Calculated properties

reduced-density amorphous InGaZnO4 (ρ = 4.75 g cm⁻³), Ga atom (neighbours O at 1.81, 1.85, 1.89 and 1.91 Å; nearest metal In at 2.83 Å; 3.72 Å from the defect) at an O vacancy (charge +1; the missing O was bonded to 2 In and 1 Ga; nearest metals In at 1.8 Å, Ga at 2.0 Å, Zn at 3.0 Å, In at 3.1 Å and Ga at 3.4 Å) by HSE06 on r2SCAN geometries (remark: not checked against measurements; a learned potential made the glass; this method's Ga and In couplings were 30 to 70% too small in two measured radicals; the isotropic part lacks core polarization; this form is never the stable one in HSE06) → ⁶⁹Ga isotropic HFC constant -22.6 MHz, ⁶⁹Ga hyperfine tensor eigenvalue closest to zero -22.3 MHz, ⁶⁹Ga hyperfine coupling A_yy (intermediate-magnitude principal value) -22.5 MHz, largest-magnitude principal value of the ⁶⁹Ga hyperfine tensor -22.9 MHz
methyl-functionalized amorphous SiO2 (model of SiOCH) with 2.8 Si-CH3/nm² and 1.4 OH/nm², H2O adsorbed on a full inhibitor layer of acetic acid (bound by AcOH + OH* → C2H3O2* + H2O; 0.7 per nm²), 1.45 nm² cell by transition-state theory on ωB97M-V//r2SCAN+rVV10 (remark: r2SCAN+rVV10 missed its lab check on layers' densities and losses; one patch of a glass that a learned potential made; the slab may have a lower form) → Arrhenius desorption activation energy of the intact molecule at 250 °C 0.37 eV, log10 of the rate coefficient for molecular desorption in s⁻¹ at 150 °C 10.7, log10 of the rate coefficient for molecular desorption in s⁻¹ at 250 °C 11.6, log10 of the rate coefficient for molecular desorption in s⁻¹ at 350 °C 12.1, log10 of the rate coefficient for molecular desorption in s⁻¹ at 450 °C 12.5